| Compound | Space group | System | Functional | Remark | Result |
|---|---|---|---|---|---|
| TiN | Fm$\bar{3}$m, cubic | V substituting for Ti at the cation-centred (111) coherent twin boundary | r2SCAN | not checked against measurements | segregation energy (on the site nearest the fault plane, negative if bound) 0.111 eV; segregation energy (on the lowest site near the fault, negative if bound) 0.027 eV; change in the fault energy per 1% of sites (estimated for a dilute random solution) 2.5 mJ/m² |
| CH2CHCCH adsorbed on Al-terminated θ-CuAl2(001) | - | - | optB88-vdW//rev-vdW-DF2 | the same calculation in rev-vdW-DF2 missed its lab check on binding energies | harmonic free energy of adsorption at 10 Pa (200 °C) -1.28 eV; harmonic free energy of adsorption at 10 Pa (300 °C) -0.98 eV; harmonic free energy of adsorption at 10 Pa (400 °C) -0.68 eV |
| amorphous Al$_{2}$O$_{3}$ with a surface fluorine density of 7.2 nm⁻² | - | surface Al atom (bonded to F and 4 O, and to Br of the adsorbate; 1.8 Å below the adsorbate-free surface's top heavy atom) beside intact adsorbed HBr, adsorbate coverage of 0.90 per nm² | HSE06 ΔSCF on r2SCAN+rVV10 geometries | its lab check passed, but had no case like this; one small patch, and a learned potential made the glass; the surface is metastable, as it has a lower form; a bond of the surface opens | core-level Al 2p3/2 binding-energy shift (relative to the substrate's own line) 0.65 eV |
| hydrogen-free a-SiOC containing 9 at.% carbon (Si$_{42}$C$_{10}$O$_{64}$ cell) | - | one Ne atom | rev-vdW-DF2 on r2SCAN+rVV10 geometries | not checked against measurements; the glass is a bond-switching model; in some cells the top is approximate, as no saddle converged | barrier to permeation (highest point of the easiest path through the glass, relative to the free gas, median over 5 cells) 0.30 eV; barrier to diffusion (highest point of the easiest path through the glass, relative to the lowest site, median over 5 cells) 0.41 eV |
| clean (001) face of TiSi$_{2}$ in the C54 structure | - | C atom (bonded to 3 H and C, and to Ti of the surface) of intact adsorbed C2H6, adsorbate coverage of 0.64 per nm² | r2SCAN ΔSCF on r2SCAN+rVV10 geometries | its lab check passed, but had no case like this; the thin slab distorts; the surface is metastable, as it has a lower form | core-level C 1s binding energy (from the Fermi level, calibrated to one measured line) 285.39 eV |
| amorphous In-Zn mixed oxide with a molar In-to-Zn ratio of 1:3 | - | O atom (bonded to 1 In and 3 Zn; 2.87 Å from the defect) at an O vacancy (charge 0; the missing O was bonded to 1 In and 3 Zn; nearest metals In at 1.7 Å, Zn at 1.8 Å, Zn at 1.9 Å, Zn at 2.3 Å and Zn at 3.4 Å) | r2SCAN | not checked against measurements; a learned potential made the glass; with the core hole its sign may differ | initial-state O 1s binding-energy shift (relative to its element's mean in the defect-free film) 0.01 eV; initial-state O 1s binding-energy shift (relative to the same atom without the defect) -0.10 eV |
| Si$_{28}$B$_{6}$P$_{4}$O$_{75}$ glass (a borophosphosilicate with Si, B and P in the atomic proportions 14:3:2) | - | reaction P-O + HF → P-F + H-O of one molecule with one P-O bond, one typical site, d(P–O) = 1.56 Å, ∠P–O–Si = 134°, attacked P coordination 4 O, leaving O coordination 1 P + 1 Si | PBE0-D3(BJ) on r2SCAN+rVV10 geometries | barely checked against measurements; the glass is a bond-switching model; probably about 0.2 eV too low, to judge by coupled cluster on molecules; the highest of 2 saddles; the H passes by way of another atom; a higher saddle may lie on the way | transition-state energy (relative to the free gas and the empty glass) 1.00 eV; activation barrier (from the molecule's lowest state beside the bond) 1.50 eV |
| β-Si$_{3}$N$_{4}$ | - | gold interstitial (Au$_{\mathrm{i}}$), charge state 0, total spin S = 1/2, approx. point group C3h | r2SCAN on HSE06 geometries | - | net spin on all the Au atoms 0.43 electrons; net spin on all the N atoms 0.51 electrons; net spin on all the Si atoms 0.06 electrons |
| m-ZrO$_{2}$ (space group P21/c) with substitutional La at 12.5% and Si at 6.25% of cation sites plus charge-compensating vacancies at 3.12% of O sites | - | unstressed, disorder represented by a single Zr$_{26}$La$_{4}$Si$_{2}$O$_{62}$ quasirandom cell | r2SCAN+rVV10 | - | mean static permittivity (at fixed strain) 20.5; lowest principal static permittivity (at fixed strain) 18.2; middle principal static permittivity (at fixed strain) 20.5; highest principal static permittivity (at fixed strain) 22.9 |
| zinc-blende ZnTe | - | tantalum interstitial (Ta$_{\mathrm{i}}$) | HSE06 | a lower state may be missing; spin-orbit coupling matters here, and is left out; less sure for a partly filled d or f shell; this method missed its lab check | transition level above valence band (+2/+1) 1.36 eV; transition level below conduction band (+2/+1) 0.97 eV; transition level above valence band (+1/0) 1.89 eV; transition level below conduction band (+1/0) 0.44 eV |
| reactant complex of the gas-phase ligand exchange Ru(Me-amd)2(CO)2 + Al(CH3)3 → Ru(Me-amd)(CH3)(CO)2 + Al(Me-amd)(CH3)2 | - | singlet; Me-amd: N,N'-dimethylacetamidinate | ωB97M-V//ωB97X-D3(BJ) | not checked against measurements | enthalpy at 298 K relative to the separated reactants -106.3 kJ/mol |
| LiNbO3-type TaLiO$_{3}$ | - | titanium interstitial (Ti$_{\mathrm{i}}$) | G0W0@r2SCAN + r2SCAN relaxation energies | a lower state may be missing; the guest may have taken a host atom's site; less sure for a partly filled d or f shell; the host's gap is unsure; a doubtful quasiparticle; not converged with the cell's size; not checked against measurements | transition level above valence band (+1/0) 5.31 eV |